DFT results

## metallic rhodium, Sc substitutional (Sc_Rh)
PBEsol results
remark: this method missed its lab check
isotropic principal value of the elastic dipole (positive if it expands the crystal): 7.1 eV

## Ru(CH2CHCH2)2(cod) adsorbed on Ru(0001), cod: 1,5-cyclooctadiene
detailed balance with unit sticking on r2SCAN+rVV10//rev-vdW-DF2 results
remark: the same calculation in rev-vdW-DF2 missed its lab check on binding energies
log10 of the desorption rate constant in s⁻¹ (200 °C): -3.0
log10 of the desorption rate constant in s⁻¹ (300 °C): 0.6
log10 of the desorption rate constant in s⁻¹ (400 °C): 3.0

## monoclinic indium gallium zinc oxide (P2/m), complex formed by an In vacancy and a H interstitial (V_In–Hᵢ), Ga and Zn ordered in rows, charge -1, spin 1/2, on the In site with 6 O at a mean 2.19 Å, about Cs symmetry, nucleus: H with 1 O at 0.97 Å, part of the defect, 3.57 Å from the atom with the most spin
HSE06 results
isotropic ¹H hyperfine coupling a: 0.01 MHz
axial ¹H hyperfine coupling b (A∥ = a + 2b): 1.74 MHz
net spin on the atom (in its Voronoi cell): 0.000 electrons

## the fcc Cu(111) / 3 O atoms per nm² / fcc Cu(111) junction, listed from the bottom up, close-packed rows parallel, the two leads twinned
PBEsol results
remark: the same calculation in r2SCAN missed its lab check; an idealized interface
work of separation (at the weakest cut): 2.65 J/m²

## fluorite CoSi2(110) with a flat, clean surface, (1×1) slab
r2SCAN results
remark: the bare face reconstructs in a wider cell
relaxation of the top interlayer spacing (negative if it contracts): -2.4 %

## one gallium atom on an unsupported, defect-free monolayer of GaS
HSE06+rVV10 on r2SCAN+rVV10 geometries results
remark: the same calculation in r2SCAN+rVV10 missed its lab check
binding energy (at its deepest site, against the free atom, positive if bound): 0.81 eV
energy relative to the free atom (at the transition state for passing through): 0.96 eV

## loss of F⁻ from C₂F₅Br on gas-phase electron attachment to leave neutral CF₃CFBr, parent molecule: bromopentafluoroethane
PBE0-D3(BJ)//ωB97X-D3(BJ) results
remark: not checked against measurements
thermochemical threshold energy at 0 K: 1.55 eV

## CNH on Al/Ir-terminated IrAl(110)
optB88-vdW//rev-vdW-DF2 results
remark: the same calculation in rev-vdW-DF2 missed its lab check
formation energy (against CH4(g), NH3(g) and H2(g)): 1.48 eV

## HfZrO4 (Pc), Si on Hf's site next to interstitial H, polar orthorhombic phase, Hf and Zr in alternate (001) planes, charge -1, C1 symmetry, local vibrational mode: the highest of 6, mainly a stretch of Si-H
PBEsol at r2SCAN's lattice results
harmonic wavenumber: 2584 cm-1

## a-SiO₂ with a surface OH coverage of 4.1 per nm², reaction [C5H13O2Si]* + Mo(cht)(CO)3 → [C5H13O2Si]Mo(cht)(CO)2* + CO (Mo(cht)(CO)3 = tricarbonyl(cycloheptatriene)molybdenum) at a full inhibitor layer of trimethoxy(propyl)silane (bound by Si(nPr)(OMe)3 + H* → SiC5H13O2* + CH4O; 2.8 per nm²), in-plane cell area 1.45 nm²
ωB97M-V//r2SCAN+rVV10 results
remark: not checked against measurements; one patch of a glass that a learned potential made; the slab has a lower form
reaction energy (from the separated reactants to the adsorbed products): 0.70 eV
reaction energy (from the separated reactants to the separated products): 0.89 eV

## hexagonal AlZnY (P6₃/mmc), relaxed using the r2SCAN functional
PBEsol + Boltzmann transport with a constant relaxation time results
remark: the same calculation in r2SCAN missed its lab check on Hall coefficients for a constant mean free path
ordinary weak-field Hall coefficient at 295 K (negative if electron-like) (field along a): 0.989 ×10⁻¹⁰ m³/C
ordinary weak-field Hall coefficient at 295 K (negative if electron-like) (field along c): 3.39 ×10⁻¹⁰ m³/C
ordinary weak-field Hall coefficient at 295 K (negative if electron-like) (averaged over directions): 1.79 ×10⁻¹⁰ m³/C

## CHOH/PtSi(011), Si-terminated, axes b < a < c
rev-vdW-DF2 results
shortest bond from adsorbate C to surface Si: 1.83 Å
C-H bond length within the adsorbate: 1.10 Å
C-O bond length within the adsorbate: 1.33 Å
O-H bond length within the adsorbate: 0.99 Å

## NiAl(110) (clean surface), F atom (bonded to 2 Al of the surface; one of 2 alike) of reacted F2 (split into 2 × F (on Al)), at a coverage of 1.08/nm²
RPBE ΔSCF on r2SCAN+rVV10 geometries results
remark: its lab check passed, but had no case like this; other products may be lower
core-level F 1s binding energy (from the Fermi level, calibrated to one measured line): 684.89 eV

## the reaction SiClF2* → SiF2* + Cl* on Si-terminated C54-TiSi2(111)
optB88-vdW//rev-vdW-DF2 results
remark: the same calculation in rev-vdW-DF2 missed its lab check; the saddle has no imaginary mode on a rigid slab
activation barrier from the adsorbed reactant: 0.32 eV

## gadolinium-doped zinc blende Al₀.₆₇Sc₀.₃₃N, 8.33 at.% on the cation sublattice, no applied stress, one SQS realization with cell contents Al₂₈Sc₁₆Gd₄N₄₈
r2SCAN+rVV10 results
remark: not checked against measurements
energy relative to the wurtzite phase: 128.4 meV per formula unit

## elementary step NH₃* → NH₂* + H* on Br-covered Mo(110) with 3.6 preadsorbed Br atoms per nm², slab cell with a surface area of 1.12 nm²
r2SCAN+rVV10//rev-vdW-DF2 results
remark: the same calculation in rev-vdW-DF2 missed its lab check on clean surfaces' barriers
activation barrier from the adsorbed reactant: 0.75 eV
reverse activation barrier from the separately adsorbed products: 1.61 eV
energy of the transition state less that on the clean surface, both relative to the gas: 0.00 eV

## wurtzite CdS (P63mc), P on S's site
r2SCAN+rVV10 with HSE06 band edges + a polaron self-interaction correction results
remark: may be too deep; this method missed its lab check
transition level above valence band (0/-1): 0.91 eV
transition level below conduction band (0/-1): 1.32 eV
experimental value: CdS (P63mc): defect level above the valence band 600 meV (for P, acceptor), defect level above the valence band 600 meV (for P, acceptor, deeper of two levels)

## aqueous Ge(OH)₂F-OGe(OH)₃ + H₃PO₄ reaction (Ge–O cleavage, GeO₂ cluster model), 3 additional explicit H₂O, etchant at 1 mol L⁻¹, associative reaction path
ωB97M-V/SMD//B3LYP-D4 results
remark: this method missed its lab check
Gibbs energy of the reactant complex relative to the separated reactants (25 °C): 2.4 kJ/mol
Gibbs energy of the first transition state relative to the separated reactants (Ge-O forms, 25 °C): 8.8 kJ/mol
Gibbs energy of the first intermediate relative to the separated reactants (adduct, 25 °C): -9.8 kJ/mol
Gibbs energy of the second transition state relative to the separated reactants (H transfer, 25 °C): 16.8 kJ/mol
Gibbs energy of the second intermediate relative to the separated reactants (adduct, 25 °C): 5.1 kJ/mol
Gibbs energy of the third transition state relative to the separated reactants (Ge-O breaks, 25 °C): 34.5 kJ/mol

## rock salt-type Al₀.₈₃Sc₀.₁₇N:La (8.33% of cations), no applied stress, one SQS realization with cell contents Al₃₆Sc₈La₄N₄₈
r2SCAN+rVV10 results
volume per cation site: 19.72 Å³

## initially bare monoclinic HfO2(-111), after replacing 3.1 O per nm² by 2 Cl each, reaction O(surface) + 2 HCl(g) → 2 Cl(surface) + H2O(g), 1.31 nm² cell
HSE06//r2SCAN+rVV10 results
remark: not checked against measurements
mean reaction energy (from zero up to this coverage): -1.44 eV
mean reaction energy (from 1.5 per nm² up to this coverage): -0.95 eV

## gaseous SeBr⁺, triplet, cation of: selenium monobromide
ωB97M-V//ωB97X-D3(BJ) results
remark: the singlet is spin-contaminated, so the true gap is probably about twice this
electronic energy of the singlet relative to the triplet: 0.30 eV

## a-InGaZnO (In:Ga:Zn = 2:1:1), O atom (neighbours Zn at 1.99 Å (which has 4 O), In at 2.06 Å (5 O), In at 2.18 Å (6 O); 2.84 Å from the defect) at an O vacancy holding one H (charge -1; as H on metal; the missing O was bonded to 2 In and 2 Zn; nearest metals Zn at 1.5 Å, In at 2.1 Å, In at 2.2 Å, Zn at 2.4 Å and In at 3.4 Å)
HSE06 ΔSCF on r2SCAN geometries results
remark: not checked against measurements; a learned potential made the glass; it may ionize in a larger cell; metals trap two of the electrons, and in HSE06 such forms are almost never as stable as charge +1; without the cell's charged background, about 0.2 eV higher per unit of positive charge
core-level O 1s binding-energy shift (relative to its element's mean in the defect-free film): -0.92 eV

## cubic Re₃As₇ (Im3̄m), relaxed using the r2SCAN functional
HSE06 + Boltzmann transport with a constant relaxation time results
remark: the same calculation in r2SCAN missed its lab check on Hall coefficients for a constant mean free path; the mean Hall coefficient's sign depends on the scattering that is assumed
ordinary weak-field Hall coefficient at 295 K (negative if electron-like): 96.1 ×10⁻¹⁰ m³/C

## amorphous Al₂O₃ surface at a coverage of 7.2 OH per nm², surface O atom (bonded to H and Al, and to Si of the adsorbate; 0.1 Å below the adsorbate-free surface's top heavy atom) beside intact adsorbed SiHCl3, at a coverage of 0.90/nm²
HSE06 ΔSCF on r2SCAN+rVV10 geometries results
remark: its lab check passed, but had no case like this; one small patch, and a learned potential made the glass; the surface is metastable, as it has a lower form; at best metastable, as a reacted form is lower; a bond of the surface opens
core-level O 1s binding energy (from the vacuum level of the adsorbate-free surface, calibrated to one measured line): 538.26 eV
core-level O 1s binding-energy shift (relative to the substrate's own line): 2.27 eV

## Si(100)-2×1 surface saturated with H–Si–Si–NH₂ dimers, all oriented the same way within a row, Cl atom (in Cl3Hf; bonded to Hf; one of 3 alike) of the adsorbed product of the step N-H* + HfCl4 → N-HfCl3* + HCl, at a coverage of 0.85/nm²
PBEsol ΔSCF on r2SCAN+rVV10 geometries results
remark: its lab check passed, but had no case like this; the product may have lower forms
core-level Cl 2p3/2 binding energy (from the vacuum level of the adsorbate-free surface, calibrated to one measured line): 202.60 eV

## wurtzite AlN with 4.17% In and 4.17% Y on the cation sublattice, no applied stress, one SQS realization with cell contents Al₄₄In₂Y₂N₄₈
PBEsol results
remark: not checked against measurements
lattice constant a: 3.160 Å
lattice constant c: 5.037 Å

## interstitial H in amorphous In-Zn oxide (In:Zn = 1:1), mean over samples
HSE06 results
remark: a learned potential made the glass; not checked against measurements; the RPA puts such levels lower in energy
transition level below conduction band (+1/-1, between each charge's most stable site, counting only the hydride at -1): -1.12 eV

## an isolated pair of neutral Ca and Cs atoms, lowest electronic state found, spin-unrestricted
scalar-relativistic r2SCAN results
expectation value of S² (2 Å apart): 0.78
expectation value of S² (2.2 Å apart): 0.82
expectation value of S² (2.4 Å apart): 0.86
expectation value of S² (2.6 Å apart): 0.89
expectation value of S² (2.8 Å apart): 0.91
expectation value of S² (3 Å apart): 0.92

## amorphous In-Ga-Zn oxide (In:Ga:Zn = 1:1:2), O atom (bonded to 4 In; 3.57 Å from the defect) at interstitial H (charge -1; as a hydroxyl; nearest metals Zn at 2.4 Å, Zn at 2.4 Å, Zn at 2.5 Å, Ga at 2.8 Å and In at 3.0 Å)
r2SCAN results
remark: not checked against measurements; a learned potential made the glass; it may ionize in a larger cell; metals trap two of the electrons, and in HSE06 such forms are almost never as stable as charge +1; without the cell's charged background, about 0.2 eV higher per unit of positive charge; with the core hole its sign may differ
initial-state O 1s binding-energy shift (relative to its element's mean in the defect-free film): -0.02 eV
initial-state O 1s binding-energy shift (relative to the same atom without the defect): -0.15 eV

## the aqueous equilibrium [TaO(OH)4(H2O)]⁻ + H3PO4 ⇌ [Ta(HPO4)(OH)4(H2O)]⁻ + H2O, ligand, in any protonation state: phosphate
ωB97M-V/C-PCM//B3LYP-D4 with no outer waters results
remark: not checked against measurements, and ωB97M-V/SMD's mean absolute error on binding constants is 8.1 log units
log10 of the equilibrium constant at 25 °C: 14.0

## polar orthorhombic (Pca21) ZrO2 with Al on 6.25% of the cation sites and Ta on 6.25% of the cation sites, (001) film at -2% biaxial strain, one quasi-random Zr28Al2Ta2O64 cell, single domain, axis 1 the long one and 3 along the polarization as counted from fluorite
r2SCAN+rVV10 results
remark: not checked against measurements
piezoelectric constant e31: -1.35 C/m²
piezoelectric constant e32: -2.07 C/m²
piezoelectric constant e15: -0.19 C/m²
piezoelectric constant e24: 0.74 C/m²

## C₂H₆ adsorbate on Mo₅Si₃(110), Si-terminated
rev-vdW-DF2 results
C-H bond length within the adsorbate: 1.10 Å
C-C bond length within the adsorbate: 1.52 Å